First-principles data

unpassivated, adsorbate-free Si(001) surface, 2×1, reaction SbH3(g) → SbH2* + H* (dissociative adsorption) at neighbouring atoms of two dimers in one row (bare Si and bare Si), 2.36 nm² cell by rev-vdW-DF2//r2SCAN+rVV10 (remark: not checked against measurements; a state with two lone dangling bonds may have a lower, spin-polarized form) -> reaction energy with the separated reactants as the zero of energy, to the product -2.11 eV
VSi2 (space group P6222), hydrogen interstitial migration, no tunneling, in the fastest direction, along [001], under 1 bar of H2, as if the solution stayed dilute and no compound formed by r2SCAN + harmonic transition-state theory (remark: not checked against measurements) -> log10 P (permeability in atoms/m/s, T = 100 °C) 0.3, log10 P (permeability in atoms/m/s, T = 400 °C) 8.6, log10 P (permeability in atoms/m/s, T = 800 °C) 12.5
baddeleyite-type HfO2, silicon incorporated on the hafnium sublattice complexed with a hydrogen interstitial defect, in its lowest form at each charge by DD-r2SCAN (remark: not checked against measurements) -> (+/−) level relative to the valence band maximum 3.92 eV, shift per unit pressure of the (+1/-1) defect level measured from the valence band edge, ET − EV 21 meV/GPa, pressure derivative of the (+1/-1) level depth below the conduction-band minimum -14 meV/GPa
amorphous InGaZnO4 of low density (5.24 g/cm³), O atom (neighbours Ga at 1.79 Å (which has 4 O), Zn at 1.91 Å (4 O), Zn at 1.96 Å (4 O)), defect-free, quenched sample 1, 1 eV broadening, energy scale calibrated to ZnO's measured peak by LAK with a full core hole on r2SCAN geometries (remark: such values missed their lab check; a learned potential made the glass) -> O K-edge absorption threshold (taken at a cross-section of 0.25 Mb) 531.97 eV, centre of gravity of the oxygen K-edge X-ray absorption spectrum over 528–548 eV 538.35 eV, O K-edge XANES peak energy (peak 1 of 2) 534.3 eV, energy position of oxygen K-edge XANES peak 2 of 2 536.1 eV
the gas-phase dissociative electron attachment e⁻ + Zn(CH2tBu)Cl → Zn(CH2tBu) + Cl⁻ by B2GP-PLYP-D3(BJ)//ωB97X-D3(BJ) (remark: not checked against measurements) -> thermodynamic threshold energy at 0 K 1.10 eV
α-quartz SiO2(0001) with a silanol number of 9.7 OH/nm² (all geminal), etch step (*O)2Si(OH)2 + H2O(g) + NH3(g) → (*O)Si(OH)3 + *OH + NH3(g) (H2O breaking the Si-O back bond, with NH3 as the proton's relay), 1.44 nm² cell by HSE06-D3(BJ)//r2SCAN+rVV10 with a ωB97M-V cluster correction (remark: not checked against measurements; a better way to the gas may need less) -> energy required to desorb the volatile reaction product 0.39 eV
Ag on the Si site at the (110) twin boundary in MnP-type NiSi, substituting for Si 1.9 Å from the boundary plane, one solute atom per 0.68 nm² by r²SCAN (remark: not checked against measurements) -> impurity segregation energy with respect to a substitutional lattice site in bulk NiSi (negative if bound) -0.09 eV
gas-phase ion-pair formation e⁻ + ZrCl(NMe2) → ZrCl⁺ + NMe2⁻ + e⁻ by B2GP-PLYP-D3(BJ)//ωB97X-D3(BJ) (remark: not checked against measurements; a ground state's spin is unsure) -> thermodynamic threshold energy at 0 K 10.18 eV
perovskite CaZrO3, (111) film at -2% biaxial strain, space group P21/c, pseudocubic axes a ≤ b ≤ c by GGA-PBEsol (remark: the same calculation in r2SCAN+rVV10 missed its lab check; r2SCAN+rVV10 missed a lab check of how strain shifts anatase's soft mode) -> soft-mode frequency along the a axis 91 cm⁻¹, soft TO mode frequency for E ∥ b 182 cm⁻¹, ω_soft (E ∥ c) 182 cm⁻¹, Δε_soft/ε_ion along a 0.56, b-axis soft-mode contribution normalized to the b-axis ionic dielectric constant 0.11, fraction of the c-axis ionic permittivity due to the soft mode 0.11
a free-standing (110) film of 8 cation layers cut from polar orthorhombic (Pca21) ZrO2, polar axis c, with 2 × (O replaced by 2 F) on each face per 37 Å² cell by r2SCAN+rVV10 (remark: not checked against measurements) -> average bond length in cation layer 1 from the surface (averaged over both surfaces) 2.057 Å, average bond length in cation layer 2 from the surface (averaged over both surfaces) 2.127 Å, average bond length in cation layer 3 from the surface (averaged over both surfaces) 2.140 Å, average bond length in cation layer 4 from the surface (averaged over both surfaces) 2.141 Å
the reaction Ru(Me-amd)2(CO)2(g) + 4 (CH3)2NNH2(g) → Ru(s) + 4 CH3NCH2(g) + 8 HCN(g) + 2 CO(g) + 11 H2(g), Me-amd: N,N'-dimethylacetamidinate by rev-vdW-DF2 (remark: this method missed its lab check, putting depositions too far uphill) -> electronic energy of reaction 16.90 eV, free energy change of the reaction at 200 °C, 1 bar of each gas 0.06 eV, free energy change of the reaction at 300 °C, 1 bar of each gas -2.75 eV, free energy change of the reaction at 400 °C, 1 bar of each gas -5.60 eV
polar orthorhombic (Pca21) HfO2 with Sm on 12.5% of the cation sites and compensating vacancies on 3.12% of the O sites, stress-free, one quasi-random Hf28Sm4O62 cell, uniform polarization reversal with the polar and spacer layers swapping roles by r2SCAN+rVV10 (remark: this method missed its lab check; real films switch at far lower fields) -> intrinsic coercive field from max. dE/dP along the path, forward switching 10.0 MV/cm, intrinsic switching field from the maximum slope of the energy path, backward 1.9 MV/cm
theta-Al2O3 (space group C2/m), nitrogen incorporated on the oxygen sublattice complexed with an oxygen vacancy defect, in the lowest form on its migration path by r²SCAN (remark: a rival form or path lies close; not checked against measurements) -> Ω_rel for q = +1 with EF at the valence-band maximum 3.3 Å^3, Ω_rel for q = +1 with EF at the conduction-band minimum 10.5 Å^3
Pca2₁ Hf0.5Zr0.5O2 with 3.12% Zn on cation sites, compensated by vacancies on 1.56% of O sites, stress-free, one quasi-random Zr16Hf15ZnO63 cell, uniform polarization reversal with the polar and spacer layers swapping roles by r²SCAN (remark: the same calculation in r2SCAN+rVV10 missed its lab check; another path to the same state is lower; real films switch at far lower fields) -> intrinsic coercive field from max. dE/dP along the path, forward switching 14.3 MV/cm, intrinsic switching field from the maximum slope of the energy path, backward 11.6 MV/cm
wurtzite GaN with La on 8.33% of the cation sites, (0001) film at -1% biaxial strain, one quasi-random Ga44La4N48 cell, single domain by GGA-PBEsol (remark: the same calculation in r2SCAN+rVV10 missed its lab check) -> d33,f along the film normal 2.41 pm/V
interstitial H near the interface of amorphous HfO2 on amorphous InGa3Zn2O8, 1.1 Å into the amorphous InGa3Zn2O8 from interface 1, bonded to 1 O at charge +1, bonded to 2 Zn at charge -1, Fermi level at the VBM of amorphous InGa3Zn2O8, against H2 molecules by r²SCAN (remark: one site in one model; not checked against measurements) -> E_form(q = +1) -2.64 eV, E_form(q = -1) 3.11 eV